Calculated properties

formula; symmetry; system; functional; remark; result; expt.
Ag2Te3 (silver telluride); Fdd2, orthorhombic; -; r2SCAN; -; "G_Hill 9.06 GPa; Young's modulus E in the Hill approximation 24.22 GPa; isotropic Poisson ratio (VRH) 0.336; v_L (polycrystal) 2.396 km s⁻¹; aggregate shear-wave velocity V_S 1.190 km s⁻¹; Θ_D (elastic) 126.5 K"; -
LaVS4 (lanthanum vanadium sulfide); I4_1/a, tetragonal; -; PBEsol; -; "G_Hill 14.00 GPa; Young's modulus E in the Hill approximation 39.25 GPa; elastic stiffness c11 89.31 GPa; elastic stiffness c12 55.15 GPa; elastic stiffness c13 55.51 GPa"; -
Mo3PtB4 (molybdenum platinum boride); Pmmm, orthorhombic; -; PBEsol; -; average volume per atom 10 Å^3/atom; -
W3MoSe6Te2; Pmm2, orthorhombic; -; r²SCAN+D3(BJ); -; average volume per atom 22 Å^3/atom; -
LaZrN2 (lanthanum zirconium nitride); R-3m, rhombohedral; under biaxial strain of +0.75% in the (0001) plane; WC; -; "density of states N(E) averaged over approximately E_F ± 0.2 eV 0.275 states/eV per atom; mean Fermi speed 7.249 10⁵ m/s"; -
cubic Hf3N4; -; under biaxial strain of -3% in the (110) plane; PBEsol; -; computed energy gap 1.0 eV; "unstrained Hf3N4 (cubic Th3P4 type, I-43d): band gap 1.8 eV (nearly direct; spectroscopy combined with theory, soft X-ray spectroscopy)"
W18O49; P2/m; +1.5% biaxial strain in the (001) plane; HSE12; -; computed energy gap 0.0 eV; -
Co2Al; P63/mmc; -; PBEsol+DMFT; -; "long-time d-shell moment in the paramagnet (maximum over sites) 0.708 Bohr magnetons; largest instantaneous d-shell moment m_inst 1.537 Bohr magnetons; mass enhancement m*/m 1.965"; -
TiSiP; P4/nmm; +1.5% uniaxial strain along [110]; r2SCAN; -; "density of states N(E) averaged over approximately E_F ± 0.2 eV 0.340 states/eV per atom; E(ε) − E(0) 3.178 meV per atom; uniaxial tensile stress (negative in compression) 4.586 GPa"; -
Mg-Ti-Cd-Ga compound MgTiCdGa; Pmmm, orthorhombic; under biaxial strain of -1.5% in the (010) plane, other dimensions fixed; r2SCAN; -; "reflectance at 589 nm 48.15 %; index of refraction at 589 nm 3.311; extinction coefficient at 589 nm 2.638; index of refraction at 193 nm 0.826; extinction coefficient at 193 nm 2.594"; -
Hf3ZrCu4; P4/mmm; -; WC; doubtful; net spin moment 0.1 μB per atom; -
Ag-Pd compound Ag3Pd5; Imm2, orthorhombic; -; EAM (force field); -; average volume per atom 15 Å^3/atom; -